formula, system, theory, remark, transition-state energy referenced to the vapour-phase reactant [eV]
reaction Sc(N(CH3)2)3* → Sc(N(CH3)2)2* + N(CH3)2* on Al/Sc-terminated Al3Sc(111) precovered with 5.4 C2H5 per nm², lateral cell area: 2.03 nm², RPBE//rev-vdW-DF2, "the layer rearranges into a higher form than its reference, and a lower one may exist", 3.16
the reaction chd* → cyclo[CH2CHCHCHCHCH]* + H* on Mo(110) precovered with 2.9 (CH3)3CN per nm², "1.75 nm² cell, chd: 1,3-cyclohexadiene", optB88-vdW//rev-vdW-DF2, the same calculation in rev-vdW-DF2 missed its lab check on clean surfaces' barriers; any barrier to entering the layer is left out, -0.85